| compound | space group | functional | remark | atomic volume [Å³ per atom] |
|---|---|---|---|---|
| BaInO6SrV | F-43m | PET-OMat-S (machine-learned potential) | - | 13.5 |
| Fe3Mn2Ni3Pt2 | P4/mmm | PBEsol | doubtful | 12.2 |